Computed values

Calculations on BeAg2GeSe4 (I-4) with r2SCAN (remark: signs depend on the cell's orientation) yield a r41 (ionic) of -1.37 pm/V, a r63 (ionic) of -0.62 pm/V, a r13 (ionic) of 0.04 pm/V and a r51 (ionic) of 0.58 pm/V.
Calculations on V5Tl3O14 (P31m) with r2SCAN (remark: signs depend on the cell's orientation) yield a r51 (ionic) of 7.60 pm/V, a r13 (ionic) of 1.66 pm/V, a r33 (ionic) of -4.64 pm/V and a r11 (ionic) of 1.76 pm/V.
With r2SCAN, we obtain for SnBeN2 (Pna21) (remark: signs depend on the cell's orientation) a r33 (ionic) of -2.01 pm/V, a r13 (ionic) of 1.03 pm/V, a r51 (ionic) of 0.56 pm/V, a r23 (ionic) of 0.78 pm/V and a r42 (ionic) of 0.61 pm/V.
Calculations on TiCu4Te4 (I-42m) with r2SCAN (remark: signs depend on the cell's orientation) yield a r63 (ionic) of -0.54 pm/V and a r41 (ionic) of -0.82 pm/V.
With r2SCAN and r2SCAN+rVV10, we obtain for ZnCd2Te2Se (Cmc21) (remark: signs depend on the cell's orientation) a r33 (ionic) of 0.63 pm/V, a r13 (ionic) of -0.60 pm/V, a r23 (ionic) of -0.57 pm/V, a r42 (ionic) of -0.41 pm/V and a r51 (ionic) of -0.34 pm/V.
With r2SCAN and r2SCAN+rVV10, we obtain for AuSrBaAs (F-43m) (remark: signs depend on the cell's orientation) a r41 (ionic) of 1.07 pm/V.
With r2SCAN, we obtain for CuY3GeS7 (P63) (remark: signs depend on the cell's orientation) a r33 (ionic) of 0.76 pm/V, a r13 (ionic) of -1.07 pm/V, a r51 (ionic) of -0.31 pm/V and a r41 (ionic) of -0.04 pm/V.
With r2SCAN, we obtain for Be2Nd2SiO7 (P-421m) (remark: signs depend on the cell's orientation) a r41 (ionic) of -0.23 pm/V and a r63 (ionic) of -0.16 pm/V.